Calculated properties

Q: What does GW (G0W0 from PBE) give for wurtzite aluminum monophosphide (at p = 8 GPa)?
A: The theoretical band-gap energy is 2.7 eV.
In the lab, AlP (F-43m) at ambient pressure shows a band gap of 2.42 eV (298 K).

Task: estimate the GFN1-xTB (tight binding) result for monoclinic Ag3LiBr4 in #12.
Answer: theoretical band-gap energy 2.0 eV

Q: What does LDA give for monoclinic NiRuSi2 in #4 (-0.8% equibiaxial strain in (100))?
A: The theoretical band-gap energy is 0.0 eV.

Q: What does rev-vdW-DF2 give for WMo3O12 in Pm (+1% biaxial strain in the (001) plane)?
A: The theoretical band-gap energy is 1.5 eV.